Computed values

Calculations on orthorhombic ordered Sn0.5Si0.5O2 [#20] with GGA-PBE yield a calculated Eg of 3.07 eV.

Calculations on cubic NbO [#221] with GGA-PBE yield a DOS within ~0.4 eV of EF of 0.399 states/eV per atom.